Calculated properties

Task: estimate the GGA-PBEsol result for the rubidium silver fluoride RbAgF₂ [R3̄m, no. 166].
Answer: G_Hill 3.33 GPa, polycrystalline Young's modulus (Hill) 9.41 GPa, elastic constant C11 17.25 GPa, elastic constant C12 11.60 GPa and elastic constant C13 20.42 GPa

Q: What does PET-OMat-S (machine-learned potential) give for InNaSeTe [R3m, no. 160]?
A: The G_Hill is 5.99 GPa, the polycrystalline Young's modulus (Hill) is 16.32 GPa, the elastic constant C11 is 34.24 GPa, the elastic constant C12 is 18.62 GPa, the elastic constant C13 is 10.77 GPa and the elastic constant C33 is 29.64 GPa.

Q: What does PET-OMat-S (machine-learned potential) give for the Ni-Au-Cu compound Ni₂AuCu [Cmmm, no. 65]?
A: The G_Hill is 53.94 GPa, the polycrystalline Young's modulus (Hill) is 146.3 GPa, the VRH Poisson's ratio is 0.356, the polycrystalline longitudinal sound velocity is 4.455 km s⁻¹, the polycrystalline shear wave velocity is 2.104 km s⁻¹ and the elastic Debye temperature θD is 300.8 K.

Q: What does PET-MAD-S 1.6 (machine-learned potential) give for the Cu-In-Sn compound Cu₂In₂Sn [P3̄m1, no. 164]?
A: The G_Hill is 13.95 GPa, the polycrystalline Young's modulus (Hill) is 39.20 GPa, the elastic constant C11 is 104.0 GPa, the elastic constant C12 is 59.11 GPa, the elastic constant C13 is 55.91 GPa and the elastic constant C33 is 79.67 GPa.

Q: What does MACE-MPA-0 (machine-learned potential) give for ScLi₂O₆Cl [R3̄, no. 148]?
A: The G_Hill is 68.92 GPa, the polycrystalline Young's modulus (Hill) is 172.2 GPa, the elastic constant C11 is 201.5 GPa, the elastic constant C12 is 60.28 GPa, the elastic constant C13 is 70.36 GPa and the elastic constant C33 is 228.4 GPa.

Q: What does PET-OMAD-S (machine-learned potential) give for the Nb-Ta compound Nb₅Ta [C2/m, no. 12]?
A: The G_Hill is 21.83 GPa, the polycrystalline Young's modulus (Hill) is 62.51 GPa, the VRH Poisson's ratio is 0.431, the polycrystalline longitudinal sound velocity is 4.218 km s⁻¹, the polycrystalline shear wave velocity is 1.465 km s⁻¹ and the elastic Debye temperature θD is 190.8 K.

Task: estimate the MACE-MPA-0 (machine-learned potential) result for the Ti-Pd-Au compound Ti₂PdAu₃ [P4mm, no. 99].
Answer: G_Hill 65.89 GPa, polycrystalline Young's modulus (Hill) 174.9 GPa, elastic constant C11 212.8 GPa, elastic constant C12 161.1 GPa, elastic constant C13 121.1 GPa and elastic constant C33 287.9 GPa

Task: estimate the GGA-PBEsol result for BeCaSbH [P3m1, no. 156].
Answer: G_Hill 43.52 GPa, polycrystalline Young's modulus (Hill) 103.8 GPa, elastic constant C11 138.7 GPa, elastic constant C12 32.67 GPa and elastic constant C13 24.62 GPa

Task: estimate the MACE-MPA-0 (machine-learned potential) result for the potassium thallium indium oxide K₃Tl₂InO₆ [C2/m, no. 12].
Answer: G_Hill 31.72 GPa, polycrystalline Young's modulus (Hill) 82.98 GPa, VRH Poisson's ratio 0.308, polycrystalline longitudinal sound velocity 4.230 km s⁻¹, polycrystalline shear wave velocity 2.228 km s⁻¹ and elastic Debye temperature θD 294.6 K

Task: estimate the PET-OMAD-S (machine-learned potential) result for the calcium zirconium selenide Ca₆ZrSe₈ [Fm3̄m, no. 225].
Answer: G_Hill 26.15 GPa, polycrystalline Young's modulus (Hill) 65.49 GPa, elastic constant C11 95.33 GPa, elastic constant C12 18.33 GPa, elastic constant C44 20.10 GPa and VRH Poisson's ratio 0.252

Q: What does PET-OMAD-S (machine-learned potential) give for ordered Sc₀.₆In₀.₄N [I4/mmm, no. 139]?
A: The G_Hill is 119.8 GPa, the polycrystalline Young's modulus (Hill) is 296.1 GPa, the elastic constant C11 is 376.2 GPa, the elastic constant C12 is 75.65 GPa, the elastic constant C13 is 118.4 GPa and the elastic constant C33 is 303.7 GPa.

Task: estimate the SevenNet-l3i5 (machine-learned potential) result for CaAu4ZnIn [I-4m2].
Answer: G_Hill 11.62 GPa, polycrystalline Young's modulus (Hill) 33.34 GPa, elastic constant C11 105.7 GPa, elastic constant C12 80.65 GPa, elastic constant C13 67.71 GPa and elastic constant C33 125.7 GPa